{"compound": "monoclinic Mo2Co3Ir3", "space_group": "Pm", "method": "r²SCAN", "modulus of rigidity [GPa]": 143, "modulus of elasticity in tension [GPa]": 367, "Poisson's ratio σ": 0.28, "density [g/cm³]": 14.9, "modulus of hydrostatic compression [GPa]": 280, "universal anisotropy index A^U": 0.18}
{"compound": "monoclinic Sr2Ir2Sn", "space_group": "C2/c", "method": "r²SCAN", "modulus of rigidity [GPa]": 36.1, "modulus of elasticity in tension [GPa]": 93.8, "Poisson's ratio σ": 0.30, "density [g/cm³]": 9.09, "modulus of hydrostatic compression [GPa]": 75.2, "universal anisotropy index A^U": 0.33}